GGA-PBEsol gives CoRhAl2 (P4/mmm) (at 12 GPa) a unit cell dimension a of 2.858 Å, a c-axis length of 5.681 Å, a crystal density of 7.725 g/cm3, a mean nearest-neighbor separation of 2.448 Å and a mean bond length between the Co site and its 8 nearest neighbours of 2.425 Å. GGA-PBEsol predicts that MgIn₂HfO₆ (P-3m1) (remark: doubtful) has an orientationally averaged effective hole mass (harmonic average) of 1.506 m₀. LDA predicts that TiVO₄ (P2₁/c) (-0.5% biaxial strain in the (001) plane) has a magnetic moment per atom of 0.17 μ_B/atom. GGA-PBEsol predicts that WCr3O8 (Cmmm) (-1.6% biaxial strain in the (001) plane) (remark: doubtful) has an E_strained − E_unstrained of 6.912 meV atom⁻¹. GGA-PBEsol predicts that CdZnS2 (Pm) has an atomic volume of 21.9 A^3/atom. GGA-PBE gives RuRhCo₂ (Cm) (+2% biaxial strain in the (010) plane) an atomic volume of 12.7 A^3/atom. GGA-PBEsol predicts that MoSi2-type Hf₂Cu has a min. optical phonon freq. at Γ (imag. as negative) of 125.8 cm^-1. B3LYP gives GeInSb3S7 (P3m1) a calculated band gap of 1.47 eV. GGA-PBEsol predicts that BiScO₃ (Pm-3m) (on the lattice of BiAlO3) has a calculated direct band gap of 1.275 eV. GGA-PBEsol predicts that zinc-blende WN (at 8 GPa) has a DOS within ~0.2 eV of EF of 0.895 states/eV per atom and an average Fermi velocity of 4.931 10⁵ m/s. GGA-PBEsol gives RhCuAl₄ (P4/mmm) (at 2.5 GPa) a DOS within ~0.2 eV of EF of 0.460 states/eV per atom. r²SCAN predicts that NaCu7O4 (P2/m) (remark: doubtful: it includes the strain energy of another functional's geometry) has a formation energy of -0.63 eV atom⁻¹.